{"formula": "the reaction MoCl4* → MoCl3* + Cl* on Mo(110) precovered with 10.7 CO per nm²", "case": "1.12 nm² cell", "xc": "rev-vdW-DF2", "remark": "the saddle has no imaginary mode on a rigid slab", "breaking Mo-Cl bond distance at the TS [angstrom]": 2.94, "net Bader charge of the adsorbate at the transition state [e]": -0.53, "zero-point energy correction to the forward activation energy [eV]": 0.01}
{"formula": "MoOCl4* + SiCl3* -> MoOCl3* + SiCl4* on Si-terminated Mo5Si3 (110)", "xc": "rev-vdW-DF2", "remark": "the barrier may be too low, as DFT didn't follow the whole path; a much lower path may exist", "breaking Mo-Cl bond distance at the TS [angstrom]": 2.95, "r(Cl···Si) of the newly forming bond in the transition structure [angstrom]": 2.94, "transition-state imaginary-mode wavenumber with immobile slab atoms, sign dropped [cm-1]": 50, "net Bader charge of the adsorbate at the transition state [e]": -2.76, "zero-point energy correction to the forward activation energy [eV]": -0.02}